r2SCAN gives the (20-1) surface plane of Ni3CoTe8 (C2/m, monoclinic) (spin polarization neglected) a surface formation energy of 0.12 J/m².
r2SCAN predicts that the (11-20) surface plane of Mg2Cu3Ga (R-3m, rhombohedral) has a surface formation energy of 1.45 J/m².
r²SCAN+rVV10 predicts that InGaI3 (R-3, rhombohedral) has a net magnetic moment μ of 0.00 μB per atom.
r2SCAN gives RhPd3Si2 (Pn-3m, cubic) (face: (1 1 1)) a surface energy of the most stable (111) termination of 1.24 J/m² and a (111) work function for the energetically most favorable termination of 4.59 eV.
r2SCAN predicts that La4PdCu2Si3HCl (R3m, rhombohedral) has an average volume per atom of 21.2 Å³/atom.
r2SCAN gives Y10HfN12 (I4mm, tetragonal) a Wulff-averaged surface energy of 0.61 J/m², a percentage of total facet area from the dominant form in the equilibrium morphology of 62 %, a flatness of the Wulff construction of 3.27, a Wadell sphericity of the Wulff polyhedron of 0.68 and an energy of formation for a particle 5 nanometres in size of -1.751 eV atom⁻¹.
r2SCAN predicts that Rh2In2Sn (P-3m1, trigonal) has a volumetric mass density of 9.62 g/cm^3, an energy relative to competing phases of 10 meV per atom, an atomisation energy per atom of 4.26 eV atom⁻¹ and a N(EF) of 0.41 per eV per atom.
r2SCAN predicts that Y2Ir12Si7 (P-6, hexagonal) has a volumetric mass density of 14.20 g/cm^3, an energy relative to competing phases of -16 meV per atom, an atomisation energy per atom of 6.93 eV atom⁻¹ and a N(EF) of 0.26 per eV per atom.